DFT results

| Crystal | Space group | System | expt. | Functional | Remark | Result |
|---|---|---|---|---|---|---|
| SnSi₄Ge₅ | I4̄m2 | Ga_Si (site 1 of 2), 1 out of 12 | - | BLYP | doubtful: it includes the strain energy of another functional's geometry | ΔE_sub -0.1 eV |
| SnSi₂Ge₃ | Cmc2₁ | - | - | PET-OMAD-S (machine-learned potential) | - | isotropic aggregate VP 4.966 km/s; transverse wave speed cT in a polycrystalline solid 2.809 km/s; Debye temperature from elastic constants 325.7 K |
| Pb2TeSe | P4/mmm | - | - | r2SCAN meta-GGA | - | mean atomic volume 32 A^3/atom |
| VCr2O6 | P42/mnm | - | - | RPBE | - | maximum site-projected spin moment 2.171 Bohr magnetons |
| ZnCdHg2S3Se | Pmm2 | - | - | Stillinger-Weber (force field) | - | compression modulus 64 GPa |
| ErRuNiSi₂ (erbium ruthenium nickel silicide) | I4̄m2 | - | - | MACE-MPA-0 (machine-learned potential) | - | enthalpy of formation -0.9 eV per atom |
| Hf2Zr3Pb | P-6m2 | neutral Zr interstitial, 24-atom cell, from the pure elements | - | PET-MAD-S 1.6 (machine-learned potential) | - | formation energy E_f 4.1 eV |
| Hf3ZrS4Se4 | P3m1 | sheet, 2 layers | - | PBE+D3(BJ) | - | electron affinity χ 5.1 eV |
| In₃Al₃SbP₃As₂ | Cm | - | - | MACE-MPA-0+D3(BJ) (machine-learned potential) | - | mean atomic volume 25 A^3/atom |
| Ga₃ScAl₂N₆ (gallium scandium aluminum nitride) | P31m | (101̄0) surface, 4.8 Å thick | - | DFT (PBE) | - | calculated band gap 1.8 eV |
| Sn3ZnO4 | Pmm2 | sheet, 2 layers | - | PBE+D3(BJ) | doubtful | ionization potential 4.0 eV |
| Pt2GeSi | Pmma | (100) surface, 5.0 Å film | - | RPBE | - | work function Φ 4.7 eV |
| δ-MoN | P63mc | Bi substituting for Mo (site 2 of 2), 1 in 16 | - | PET-OMat-S (machine-learned potential) | - | ΔE_sub 6.2 eV |
| InAl2BP4 | P3m1 | neutral Al vacancy (site 2 of 2), 32-atom cell | - | HSE06 hybrid DFT | - | calculated widest DOS gap near the Fermi level EF 0.336 eV; calculated gap between the highest occupied and lowest unoccupied levels 0.000 eV |
| HfTi2C3 | P-3m1 | Zr substituting for Hf, 1 in 4 | - | r2SCAN meta-GGA | doubtful | ΔE_sub 0.3 eV |
| CoNi₂TeO₆ | R3 | neutral Niᵢ, 40-site supercell, all Δμ = 0 relative to the elemental phases | - | DFT (PBE) | doubtful | formation energy E_f 2.2 eV |
| wurtzite AlN | - | (101̄0) surface, 16.2 Å thick | AlN (P63mc): ionisation energy = 9.5 eV (air-exposed epitaxial film, unchanged after sputter and anneal, synchrotron ARUPS) | DFT-LDA | - | ionization potential 5.9 eV |
| Si₅Ge₃ | P4̄3m | - | - | r2SCAN meta-GGA | - | calculated band gap 0.7 eV |
| TaNbP2 | Imm2 | neutral P vacancy (next to 4 Nb and 2 Ta), under -2% of biaxial strain in the (001) plane ({001} on the underlying tetragonal axes), 36-atom cell, from the pure elements | - | DFT (PBE) | - | formation energy E_f 3.9 eV |
| rock-salt TiN | Fm-3m | O substituting for N, 3.7% O | - | DFT (PBE) | - | cell length a 4.250 Å; average nearest-neighbor distance at the 6-coordinate dopant site 2.218 Å; relative variation of the volume per atom 0.176 % |
| Be-Ni compound BeNi | Pm3̄m | - | - | DFT (PBEsol) | - | density of states N(E) averaged over approximately EF ± 0.2 eV 0.474 states/eV per atom; ⟨vF⟩ 4.593 10⁵ m/s |
| Bi₂Sb₂Te₅Se | P1 | neutral V_Sb (site 2 of 2), 30-atom simulation cell | - | DFT (PBE) | - | average displacement of first-nearest-neighbor atoms away from the defect site 0.099 Å; largest host-atom relaxation distance 0.611 Å |
| beta-Ge₃N₄ | P6₃/m | (0001) surface, 7.7 Å thick | - | DFT-LDA | - | γ_surf 2.4 J/m² |
| HfZrGe₂O₈ | I4̄ | - | - | DFT (PBEsol) | doubtful | orientationally averaged effective hole mass (harmonic average) 2.371 m_e |
| CoPtGeSi | P2₁ | - | - | DFT (PBE) | - | mean atomic volume 14 A^3/atom |
| SnO (tin oxide) | Pmn2₁ | ultrathin sheet, 1-layer-thick film | SnO (P4/nmm): ionisation energy = 4.65 eV (film, p-type, measured in air, photoelectron spectroscopy in air) | PBE+D3(BJ) | - | ionization potential 5.4 eV |
| Cs2PtF6 | Fm-3m | - | - | DFT-LDA | - | enthalpy of formation -2.4 eV per atom |
| MoSi₂ (molybdenum silicide) | - | film, in (100) orientation,, around 8 angstroms thick, outermost molybdenum swapped out for tungsten | - | DFT (PBEsol) | - | work function Φ 5.0 eV |
| GeSiO₄ | P2₁ | - | - | BLYP | - | enthalpy of formation -2.1 eV per atom |
| In₂GaAs₃ (indium gallium arsenide) | I4̄m2 | S_As (next to 2 Ga and 2 In), 1 out of 15 | - | DFT (PBEsol) | - | ΔE_sub 0.0 eV |
| Mg₆S₅Se | P3m1 | neutral Sᵢ, 36-atom simulation cell | - | DFT (PBEsol) | - | largest host-atom relaxation distance 1.473 Å |
| CoAuC2Se2 | Pc | - | - | DFT (PBE) | without LO-TO splitting | highest phonon wavenumber at q = 0 (without LO–TO splitting) 597 cm^-1 |